DFT-r2SCAN run on UIr3 (Pm-3m), (111) surface, 4.6 Å film finished: work function φ = 3.95 eV
GAM run on AlNi6Te2 (Cm), neutral vacant tellurium site (Va_Te) (8-fold site), 36-site supercell finished: D(E) averaged from about 0.4 eV below to about 0.4 eV above EF = 0.909 states/eV per atom
r2SCAN+D3(BJ) run on Se8SnTi2Zr (C2/m), 2D sheet, 1-layer-thick film finished: mean NN distance = 2.596 Å, z_max − z_min of the atomic positions = 3.144 Å, unit-cell edge length a = 7.368 Å, lattice constant b = 12.85 Å
DFT-PBEsol run on Mn2SiW (Fm-3m) (remark: without LO-TO splitting) finished: highest phonon wavenumber at q = 0 (without LO–TO splitting) = 342 cm-1
DFT-r2SCAN run on Na2ScAgF6 (R3), neutral Ag-on-Na antisite (site 1 of 2), 30-atom cell, from the pure elements finished: E_f = 3.90 eV
DFT-r2SCAN run on Ru2V3 (P4/mmm) finished: cell volume per atom = 13.3 Å^3/atom
DFT (LDA) run on MoSe6VW (Cm), 2D sheet, 2 monolayers (remark: doubtful) finished: work function φ = 5.68 eV
DFT-PBEsol run on Cd4HgS3Te2 (Cm), arsenic-on-tellurium substitution (As_Te) (next to 2 Cd and 2 Hg), site fraction 1/6 (remark: doubtful) finished: ΔE_sub = 0.97 eV
DFT-r2SCAN run on BaSrAl4S4Se4 (C222) (remark: doubtful) finished: electron effective mass = 0.69 mₑ
GW (G₀W₀@HSE06) run on Br4HgPbTl2 (C2/m) finished: calculated electronic band gap = 3.15 eV
optB86b-vdW+U+SOC run on dysprosium dihydride (Fm-3m) finished: D(E) averaged from about 0.2 eV below to about 0.2 eV above EF = 0.233 states/eV per atom, largest single-site spin moment (m_max) = 4.903 Bohr magnetons, largest single-atom μ_orb (magnitude) = 2.983 Bohr magnetons
DFT-r2SCAN run on molybdenum phosphide, (110) slab, ~8 Å thick finished: D(E) averaged from about 0.2 eV below to about 0.2 eV above EF = 0.743 states/eV per atom